Calculated properties

Formula	Symmetry	Case	Theory	Remark	Defect formation energy [eV]
Ba2LaSbO6	R-3, #148	neutral Sb vacancy (V(Sb)), 40-atom host supercell, chemical potentials taken from the elemental phases	PET-OMat-S (machine-learned potential)	-	12.19
ilmenite-type manganese metastannate	R-3, #148	neutral O self-interstitial (O(i)), 40-atom host supercell, chemical potentials taken from the elemental phases	vdW-DF-C09	doubtful: it includes the strain energy of another functional's geometry	1.23
BST50	R3m, #160	neutral Ti vacancy (V(Ti)) (site 1 of 2), 30-atom host supercell, chemical potentials taken from the elemental phases	PET-OMat-S (machine-learned potential)	-	13.84
Ga2AlAs3	Cm, #8	neutral Al-on-Ga antisite defect (Al(Ga)), 30-atom host supercell, chemical potentials taken from the elemental phases	PET-OMat-S (machine-learned potential)	-	-0.30
Mg2SnGeO6	R3	neutral Mg vacancy (site 2 of 2), 40-atom cell, from the pure elements	GGA-PBEsol	doubtful: it includes the strain energy of another functional's geometry	8.93
GeSi3	R3m	neutral Si vacancy (next to 1 Ge and 3 Si), 28-atom cell, Ge-rich	GGA-PBEsol	-	3.52
cadmium gallate spinel	-	neutral Cd vacancy (V(Cd)), 28-atom host supercell, chemical potentials taken from the elemental phases	GGA-PBEsol	-	5.47
GST124	-	neutral Sb vacancy (V(Sb)) (site 1 of 2) in a sheet, 28-atom host supercell, chemical potentials taken from the elemental phases	r²SCAN	-	0.88
GeSi2O6	C2	neutral Cu interstitial, 36-atom cell, from the pure elements	r2SCAN+rVV10	doubtful: it includes the strain energy of another functional's geometry	3.37
WSeTe	-	neutral Se vacancy (V(Se)) in a sheet, 36-atom host supercell, chemical potentials taken from the elemental phases	SevenNet-l3i5 (machine-learned potential)	-	2.42
Al3Sn	I4/mmm, #139	neutral Sn vacancy (V(Sn)), 32-atom supercell, Al-rich conditions	LAK	doubtful: it includes the strain energy of another functional's geometry	0.49
CdZn2Te3	P3m1, #156	neutral F in an interstitial position (F(i)), 24-atom host supercell, chemical potentials taken from the elemental phases	r²SCAN	-	-2.03